Simulation summary

diamond cubic Si, Au-Na pair (Au(Si)–Na(i)), charge -1, spin 1/2, about C1 symmetry, nucleus: Au with 4 Si at 2.33 to 2.50 Å and 1 Na at 2.57 Å, part of the defect, 2.5 Å from the atom with the most spin; HSE06 (remark: transition-metal guests' couplings missed their lab check; the orbital term is left out, and may be large); principal ¹⁹⁷Au hyperfine value (smallest in size): 14.1 MHz; principal ¹⁹⁷Au hyperfine value (middle in size): -35.5 MHz; principal ¹⁹⁷Au hyperfine value (largest in size): -38.6 MHz; core-polarization part of the isotropic ¹⁹⁷Au hyperfine coupling: -9.84 MHz